Computed values

Compound & Theory & Stark-induced change in the band gap [meV] & CET [nm] \\
\hline
F|Si2|CH3 at −1% strain with 15×10¹² holes per cm² & VASP (PBE, rigid bands) & 17 & 1.81 \\